crystal, space group, case, theory, remark, result
zirconium titanium nitride (ZrTi2N2), P-3m1, (01-13) facet, r²SCAN, -, work function Φ 3.09 eV
hafnium zirconium oxide (Hf2Zr2O), P4/mmm, -, r²SCAN, -, crystal density 9.99 g/cm^3; E_hull (compound itself excluded from the hull) 55 meV/atom; cohesive energy of the solid 6.57 eV atom⁻¹; density of states at the Fermi energy 0.67 per eV per atom
Sn5Se7, P21/m, -, r²SCAN, -, modulus of elasticity in shear 8 GPa; tensile modulus 20 GPa
cesium palladium antimonide (CsPd2Sb), P63/mmc, -, "r2SCAN+rVV10, from the optical spectrum", -, intraband plasma energy ħω_p 4.63 eV
Y2Ge, P-62m, -, PBEsol, -, crystal density 5.62 g/cm^3; E_hull (compound itself excluded from the hull) 85 meV/atom; density of states at the Fermi energy 1.07 per eV per atom
D019 Fe3Sn, -, -, r²SCAN, -, incompressibility 116 GPa
Sc4GeTe3, Pm-3m, spin-orbit: if heavy, "Eliashberg theory (on r2SCAN's linear response, with PBEsol's spin-orbit correction)", -, "coherence length ξ of the defect-free superconductor from r2SCAN, with any correction for spin-orbit interaction 5274 nm; λ⟨ω²⟩ (r2SCAN, with any SOC correction) 114 meV²"
intermetallic Zr2Ir, I4/mcm, -, r²SCAN, -, mean imaginary relative permittivity ε″ due to interband transitions in the 800–2500 nm range 49.4; spectrally averaged (700–1350 nm) volume-normalised absorption of a small nanosphere in water 5.1 μm² per μm³; spectrally averaged (400–700 nm) volume-normalised absorption of a small nanosphere in water 14.0 μm² per μm³
potassium vanadium oxide (KV3O7), C2/m, -, r²SCAN, -, volume 12.9 A^3/atom
alpha-CdSO4, Pmn21, -, r²SCAN, -, net spin moment 0.00 μ_B/atom
Ba2CaC6O6N6, R-3, -, HSE06, -, calculated E_gap 6.03 eV
MgZr2O5, Cmcm, -, HSE06, -, net spin moment 0.00 μ_B/atom
ZnAl4As4Se, R3m, -, r2SCAN+rVV10, -, crystal density 4.04 g/cm^3; E_hull (compound itself excluded from the hull) 3 meV/atom; cohesive energy of the solid 3.81 eV atom⁻¹
silver tin fluoride (AgSnF6), P-1, -, HSE06, -, Δn at 193 nm (HSE06 bands) 0.276; 193 nm refractive index calculated with the HSE06 hybrid functional 1.41
Sc2FeCo5B2, P4/mbm, -, r²SCAN, -, volume 11.1 A^3/atom
CsPrP4O12, P21/c, -, r2SCAN0, 4f levels left out, calculated E_gap 8.75 eV
cesium silver niobium selenide (Cs2AgNbSe4), Fddd, -, r²SCAN, -, LTC in the direction of easiest heat flow at room temperature from the phonon Boltzmann equation at the r2SCAN level 0.55 W m-1 K-1
rubidium lead oxide (Rb2PbO3), Cmc21, (110) facet, r²SCAN, -, E_vac − E_VBM 3.46 eV
germanium ditelluride (GeTe2), P-3m1, -, r2SCAN+rVV10, -, crystal density 6.67 g/cm^3; E_hull (compound itself excluded from the hull) 97 meV/atom; cohesive energy of the solid 2.95 eV atom⁻¹; density of states at the Fermi energy 0.50 per eV per atom
Ca5Bi6O8Cl12, Immm, -, HSE06, -, E_f -1.90 eV atom⁻¹
intermetallic Pd6Ag3Sn, P2/m, -, r²SCAN, -, modulus of elasticity in shear 41 GPa; tensile modulus 112 GPa
yttrium nickel silicide (YNi2Si2), I4/mmm, -, r2SCAN+rVV10, -, mean imaginary relative permittivity ε″ due to interband transitions in the 800–2500 nm range 27.5; spectrally averaged (700–1350 nm) volume-normalised absorption of a small nanosphere in water 7.2 μm² per μm³; spectrally averaged (400–700 nm) volume-normalised absorption of a small nanosphere in water 21.8 μm² per μm³
InSb2Te(110) surface, P4/mmm, -, LDA, -, E_surf 0.36 J m-2
wurtzite cadmium monosulfide(21-30) surface, -, -, r2SCAN+rVV10, -, E_surf 0.55 J m-2
barium lanthanum copper telluride (BaLaCuTe3), Cmcm, (001) facet, r²SCAN, -, E_surf 0.44 J m-2
δ-Lu6UO12, -, temperature: 300, Boltzmann equation in the hybrid HSE06, -, "HSE06-BTE ⟨κ_l⟩ at room temperature 5.33 W m-1 K-1; smallest principal value of the HSE06 BTE lattice thermal conductivity tensor at room temperature 4.77 W m-1 K-1; κ_L,max/κ_L,min at room temperature (HSE06, BTE) 1.35; average phonon linewidth-to-frequency ratio at room temperature from the Boltzmann transport equation with HSE06 2.21 %; wave-like tunneling fraction of κ_L at room temperature from the Boltzmann transport equation with HSE06 8.98 %"
Mg2HgCdSe4, I-42m, -, HSE06, -, calculated E_gap 1.94 eV
Sc2GeTe, R-3m, "temperature: 300, mass of: Te, mass: 18.0", "Boltzmann equation in r2SCAN, with Te's mass set to 18", "without scattering by electrons; metallic, and in good metals electrons carry most of the heat; the lattice part leaves out scattering by electrons, so may be too high", "b-axis lattice thermal conductivity at room temperature (BTE, r2SCAN) with the atomic mass of one element changed 12.98 W m-1 K-1; phonon thermal conductivity in the c direction at room temperature from the BTE with r2SCAN force constants and one element assigned a different mass 10.02 W m-1 K-1"
CuMnTeO6, Pc, -, r2SCAN+U, -, volume 10.3 A^3/atom
Pd2In3, P-3m1, (11-20) surface, r²SCAN, -, E_surf 0.93 J m-2
MgGa2SiN4, Pmn21, -, r²SCAN, -, E_f -1.00 eV atom⁻¹
Ag2HgSiS4, I-42m, (112) surface, r2SCAN+rVV10, -, E_surf 0.56 J m-2